formula, system, functional, remark, average S-Ni ICOHP for added S bonded to 7 Ni (at least one of them more than 0.6 Å above the S) [eV], "avg. S-Ni ICOBI bond order (added S bonded to 7 Ni, ≥1 of them over 0.6 Å above it)"
"Ni(100) surface carrying 16.7 adsorbed sulfur atoms per nm², with no termination before adsorption", 0.96 nm² cell, r²SCAN+rVV10, "a rebuilt layer, which a real surface needn't reach; from a provisional projection; its electronic state is in doubt", -1.91, 0.24